HSE gives C1 Ge2 Si4 Sn1 (Pm) ((001)-plane biaxial strain: +2%, cell clamped out of plane) a lowest ω_opt(Γ) (< 0 if imaginary) of 62.03 cm^-1.